First-principles data

NbGeAs [P4/nmm] by MACE-MPA-0 (machine-learned potential) => energy of formation -0.5 eV/atom